Calculations on tetragonal potassium mercury oxide K2HgO2 (I4/mmm) with DFT (r2SCAN) yield a heat of formation of -1.2 eV per atom.

With hybrid DFT (HSE06), we obtain for tetragonal lanthanum silver gallium sulfide LaAg2GaS4 (I-42m) a calculated VBM–CBM gap of 1.1 eV.

Calculations on orthorhombic strontium tin sulfide Sr2SnS4 (Ama2) with DFT (r2SCAN) yield a high-frequency dielectric constant ε∞ (r2SCAN) of 4.82.

With G0W0@r²SCAN, we obtain for rhombohedral Na4CaBi2 intermetallic (R-3m) (start: r²SCAN) a G0W0-corrected r2SCAN minimum direct band gap of 0.82 eV and an energy of the minimum direct gap above Eg in r²SCAN-based G₀W₀ of 0.07 eV.

Calculations on Ca2Ac3Ni2N3 (Cmmm) with DFT (r2SCAN) yield a magnetic moment of 0.0 μ_B/atom.

Calculations on trigonal strontium tin arsenide SrSn2As2 (P-3m1) with r²SCAN with spin-orbit coupling yield a signed inversion gap at the r2SCAN level (positive if normal, negative if inverted) of 0.15 eV.

Calculations on trigonal CNaO2Ti2 (P-3m1) with phonons alone in PBEsol, at 300 K yield an electron MFP at 300 K of 7.1 nm.

With DFT (PBEsol), we obtain for tetragonal GeHf3O8 (I-42m) a heat of formation of -3.1 eV per atom.

With r²SCAN+D4, we obtain for HfPtGe (Pnma) a heat of formation of -1.0 eV per atom.

With DFT (r2SCAN), we obtain for orthorhombic SrCa3Pd intermetallic (Aem2) a hyperbolic bandwidth of 0.00 eV, a chroma in the L*a*b* color space of 17, a L* colour parameter of 86, a CIE a* of -1, a b* (yellowness/blueness) of 17 and a minimum plasma frequency over polarization directions of 1.86 eV.

With hybrid DFT (HSE06), we obtain for NaSbO2 (C2/c) a cell volume per atom of 16 Å3/atom.

With hybrid DFT (HSE06), we obtain for rhombohedral thorium silver arsenide ThAg2As2 (R-3m) a heat of formation of -0.6 eV per atom.

With DFT (r2SCAN), we obtain for trigonal BC2Mo6 (P-31m) a theoretical density of 8.89 g/cm^3, a cohesive energy Ec of 6.25 eV per atom and a DOS at EF of 0.47 per eV per atom.

With hybrid DFT (HSE06), we obtain for rhombohedral barium titanium tin oxide BaTi2SnO6 (R3m) a calculated VBM–CBM gap of 2.6 eV.

With DFT (r2SCAN), we obtain for orthorhombic CaI2·H2O (Imm2) a cell volume per atom of 24 Å3/atom.

With Boltzmann equation in PET-OMat (on a structure that the potential relaxed and DFT didn't), we obtain for half-Heusler NiSnTh (temperature: 300) a Tr(κL)/3 at 300 K (BTE, ML interatomic potential) of 5.00 W m⁻¹ K⁻¹, a lattice contribution to the thermal conductivity at 300 K, maximum over all directions (Boltzmann transport, machine-learnt potential) of 5.00 W m⁻¹ K⁻¹, a lowest directional lattice thermal conductivity at 300 K from the Boltzmann transport equation with a machine-learning interatomic potential of 5.00 W m⁻¹ K⁻¹, a ratio of κL along the most conductive direction to that along the least conductive at 300 K (Boltzmann transport, ML interatomic potential) of 1.00, a MLIP-BTE average κ_lat at 300 K with no isotope scattering of 5.00 W m⁻¹ K⁻¹ and a MLIP-BTE average phonon linewidth normalized by frequency at 300 K of 1.6 %.

Calculations on tetragonal BCoLaN (P4/nmm) with DFT (r2SCAN) yield an unscreened plasma frequency ωp from the r²SCAN functional of 2.64 eV, a r2SCAN square-wire resistivity ρ (w = 8 nm, T = 300 K) of 75.4 uOhm cm, a ρph(77 K) from Ziman's formula with r2SCAN of 3.70 uOhm cm, a temperature coefficient of the phonon-limited resistivity at 300 K in r2SCAN of 0.42 % per K, a Drude relaxation time at 300 K of 21.7 fs and a resistivity anisotropy ρ_max/ρ_min (r2SCAN) of 1.13.

With r²SCAN, of the electrons alone, at long wavelengths, we obtain for orthorhombic Hf2N2O (Immm) a refraction index of 2.529 and a birefringence Δn of 0.520.

With r²SCAN+rVV10, we obtain for monoclinic CsO3P (P21/c) a frequency of the highest optical mode at q = 0 neglecting LO–TO splitting of 1275 cm^-1, a Raman scattering efficiency of the strongest peak in the 120–400 cm⁻¹ range of 14.5 10⁻⁹ per cm and steradian, a Raman efficiency summed over all non-longitudinal modes between 120 and 400 cm⁻¹ of 36.6 10⁻⁹ per cm and steradian and a fraction of the full spectrum's integrated Raman intensity due to the strongest line from 120 to 400 cm⁻¹ of 10 %.

Calculations on Tl2Pd3AuSe6 (P-3m1) with r²SCAN+rVV10 yield a theoretical density of 8.55 g/cm^3, an E_hull (compound itself excluded from the hull) of 45 meV/atom, a cohesive energy Ec of 3.51 eV per atom and a DOS at EF of 0.56 per eV per atom.

With r²SCAN+rVV10, we obtain for NaIrS2 (Fd-3m) a heat of formation of -0.8 eV per atom.

With r²SCAN+rVV10, we obtain for NiGaSi2 (P3m1) a current spin polarization P (majority minus minority) of 0.0 %, a r.m.s. velocity on the Fermi surface of 7.28 10⁵ m/s, a ħω_p (minimum over directions) of 0.13 eV, a ρλ of 19.5 10⁻¹⁶ Ω m², a minimum ρλ over the transport axes of 13.0 10⁻¹⁶ Ω m² and a maximum directional plasma frequency ωp,max of 5.42 eV.

With DFT (r2SCAN), we obtain for Na3NbO4 (Pmn21) a magnetic moment of 0.0 μ_B/atom.

Calculations on tetragonal technetium rhodium silicide Tc2RhSi2 (I4/mmm) with DFT (r2SCAN) yield a heat of formation of -0.5 eV per atom.